Simulation summary

formula	symmetry	case	method	surface energy [J m-2]
Dy2AsS	Pmmn	(010)-oriented surface	r2SCAN+rVV10	0.9
CaPt4Si2	Pnma	(410) surface	r²SCAN	1.2
PaAs	Fm-3m	(100)-oriented surface	r2SCAN+rVV10	1.3
La2Co2Te	P6_3/mmc	(10-14)-oriented surface	r²SCAN	0.8
AgCuZnSnTe4	I-4	(112)-oriented surface	r2SCAN+rVV10	0.5
Co2TiSn	P4/mmm	(001)-oriented surface	r²SCAN	1.5
YSc7In8Se16	C2/m	(12-1)-oriented surface	r²SCAN	0.4
Cs12BiHg12Sb11Se36	Cm	(001)-oriented surface	r²SCAN	0.2
Ta4GaC3	P63/mmc	(10-12) surface	r²SCAN	2.4
Li2CdSb	Fm-3m	(310)-oriented surface	r2SCAN+rVV10	0.6
Mn3Ru13	Amm2	(111)-oriented surface	r²SCAN	2.4
CrCd4In7Sn4As16	I-4	(114)-oriented surface	r2SCAN+rVV10	0.7
Ca7Mg4AuO12	Cm	(111)-oriented surface	r²SCAN	0.7
Mn2Pt5Ge	Pbam	(110)-oriented surface	r²SCAN	1.8
TiCrAs2	P-3m1	(01-12)-oriented surface	r²SCAN	1.2
hexagonal BaFeO3	-	(10-10)-oriented surface	r²SCAN	1.1
Hf3Ge	P4_2/n	(101)-oriented surface	r²SCAN	2.0
Ga8Sb7As	F-43m	(331) surface	r2SCAN+rVV10	0.8
NaBa4Al2B8O18Br3	P4_2nm	(101)-oriented surface	r²SCAN	0.9
Cu2InSe2S	P-3m1	(0001)-oriented surface	r²SCAN	0.1
CaAl2O4	P21/m	(101) surface	r2SCAN+rVV10	1.4
AgSn2Te3	Immm	(103)-oriented surface	r2SCAN+rVV10	0.4
Sc5SiTe5	Cm	(100)-oriented surface	r²SCAN	0.4
Zr6Ni7Al16	Fm-3m	(331) surface, no spin	r²SCAN	2.0
SrCoOSe	P6_3mc	(11-20)-oriented surface	r2SCAN+rVV10	0.9
LaMg4Cu2	P4_2/mnm	(210)-oriented surface	r²SCAN	1.0
Sc3Mg2Tc	P-3m1	(01-11) surface	r2SCAN+rVV10	1.3
TmFe3Si2	Pmmn	(001) surface	r²SCAN	1.9
NaSn3Se4	I4/mmm	(100) surface	r2SCAN+rVV10	0.3
K4Na2Si6O15	C2/c	(201)-oriented surface	r²SCAN	0.8
L12 titanium trialuminide	-	(111)-oriented surface	r²SCAN	1.1
FePtSb4	P2_1/c	(21-1)-oriented surface	r²SCAN	0.9